Simulation summary

At the r2SCAN level, monoclinic Y₃Au₃Al₈ (C2/m, monoclinic) shows a formation energy of -0.63 eV/atom.
At the r2SCAN+U+rVV10 shifted to the HSE06 gap level, monoclinic MnICl (P2₁/c, monoclinic) shows a refractive index at 589 nm (nearly perpendicular to the bc plane) of 2.02, a refractive index at 589 nm (along b) of 2.05 and a refractive index at 589 nm (at 7° from c) of 2.07.
At the HSE06 level, orthorhombic Ba₂Pt₈Ge (Amm2, orthorhombic) shows a calculated band gap of 0.00 eV.
At the r2SCAN level, tetragonal LaRhPO (P4/nmm, tetragonal) shows an absorption of a small sphere in water (400 to 700 nm) of 12 μm²/μm³ and an absorption of a small sphere in water (700 to 1350 nm) of 9.9 μm²/μm³.